Computed values

At the r²SCAN+rVV10 shifted to the HSE06 gap level, RbK3ZnSb2 (P63/mmc) shows a refractive index at 589 nm (E ⊥ c) of 2.64 and a refractive index along the c axis at 589 nm of 4.11.
According to r²SCAN shifted to the HSE06 gap, zinc thioaluminate (ZnAl₂S₄) (P4̄2m, No. 111) has a refractive index at 589 nm (E ⊥ c) of 2.26 and a refractive index along the c axis at 589 nm of 2.28.
According to r²SCAN+rVV10 shifted to the HSE06 gap, Cs₂PSe₅ (P1̄, No. 2) has a refractive index at 589 nm in a direction 46° from the b axis of 2.29, an index of refraction at 40° to the a-axis for a wavelength of 589 nm of 2.39 and a n(589 nm) at 13° from c of 2.63.
At the r²SCAN+rVV10 shifted to the HSE06 gap level, Rb₂PbZn₂S₄ (C2/m, No. 12) shows a n(589 nm) at 31° from c of 2.38, an index of refraction along b at a wavelength of 589 nm of 2.45 and an index of refraction at 11° to the a-axis for a wavelength of 589 nm of 2.50.